DFT (r2SCAN) gives one phosphorus atom captured by a single vacancy in Rh in #225 (remark: not checked against measurements; it has a very soft mode at the vacancy, so its vibrations are rough) a log10 of the vacancy concentration per host atom required to trap 50% of the P at 100 °C of -41.7, a log10 of the vacancy concentration per host atom required to trap 50% of the P at 400 °C of -24.3 and a log10 of the vacancy concentration per host atom required to trap 50% of the P at 800 °C of -16.3. DFT (r2SCAN) gives the V_Sc–P complex in Al₃Sc in #221 (remark: not checked against measurements) a log10 of the vacancy concentration per host atom required to trap 50% of the P at 100 °C of -18.9, a log10 of the vacancy concentration per host atom required to trap 50% of the P at 400 °C of -10.8 and a log10 of the vacancy concentration per host atom required to trap 50% of the P at 800 °C of -7.0.